Simulation summary

r2SCAN meta-GGA gives Bi in place of Si at the interface of NiSi(001) on Si(001) (1.12×10¹⁴ per cm²) (remark: the contact is strongly strained; the reference site may not be converged; a lone dopant may differ; an idealized interface; this method failed its lab check) an E(impurity at interface) − E(impurity in bulk Si) of -1.43 eV, a segregation energy E_seg from the NiSi interior of -2.34 eV and an impurity energy in bulk NiSi relative to bulk silicon of 0.91 eV.
r2SCAN meta-GGA gives S in place of Ge or Si at the interface of Ge on Si0.25Ge0.75(001) (0.79×10¹⁴ per cm²) (remark: the alloy is an ordered stand-in) a segregation energy E_seg from the Si0.25Ge0.75 interior of -0.01 eV and an E(impurity at interface) − E(impurity in bulk Ge) of -0.06 eV.
HSE06 hybrid DFT gives Te substituting for Si at the C54-TiSi2(311)/Si(111) interface (1.3×10¹⁴ per cm²) (remark: the contact is strongly strained; an idealized interface; the same calculation in r2SCAN failed its lab check) an E(impurity at interface) − E(impurity in bulk Si) of -1.90 eV, a dopant energy at the interface minus that in bulk C54-TiSi2 of -0.58 eV and a difference in impurity formation energy, bulk C54-TiSi2 minus bulk Si of -1.32 eV.
r2SCAN meta-GGA gives Se substituting for Si at the NiSi(100)/Si(111) interface (1.3×10¹⁴ per cm²) (remark: the contact is strongly strained; an idealized interface; this method failed its lab check) an E(impurity at interface) − E(impurity in bulk Si) of -1.41 eV, a segregation energy E_seg from the NiSi interior of -1.12 eV and an impurity energy in bulk NiSi relative to bulk silicon of -0.29 eV.
r2SCAN meta-GGA predicts that SiO2/Si(001) abrupt interface with Ga substituted for Si (1.69×10¹⁴ per cm²) (remark: a nearly equal site gives another shift; an idealized interface; this method failed its lab check) has an E(impurity at interface) − E(impurity in bulk Si) of -0.08 eV.
HSE06 hybrid DFT predicts that Pd(001)/GaAs(001) interface with Ge on the Ga site (1.56×10¹⁴ per cm²) (remark: the reference site may not be converged; an idealized interface; the same calculation in r2SCAN failed its lab check on Si and Ge) has a segregation energy E_seg from the GaAs interior of -1.37 eV.
r2SCAN meta-GGA gives H interstitial at the PtSi/Si interface with PtSi(110) ∥ Si(111) (0.65×10¹⁴ per cm²) (remark: another sort of site lies lower; an idealized interface; this method failed its lab check) an E(impurity at interface) − E(impurity in bulk Si) of -1.59 eV, a segregation energy E_seg from the PtSi interior of -1.35 eV and an electron barrier change due to interface doping, ΦBn(doped) − ΦBn(clean) of 0.08 eV.
r2SCAN meta-GGA gives Sn in place of Si at the interface of NiSi(100) on Si(111) (0.65×10¹⁴ per cm²) (remark: the contact is strongly strained; an idealized interface; this method failed its lab check) an E(impurity at interface) − E(impurity in bulk Si) of -0.16 eV and a segregation energy E_seg from the NiSi interior of -0.69 eV.